Simulation summary

Formula  Space group  Method  E$_{f}$ [eV/atom]
Ca2LaGaCu2Se6  Pm  DFT-HSE06  -1.31